When a NiMnSb(110)/Fe(110) stack, lattice match 2 is calculated with r²SCAN+rVV10, the work of separation W$_{sep}$ is 3.80 J/m², the closest atomic contact across the interface is 2.45 Å and the contact potential V$_c$ is -0.474 eV.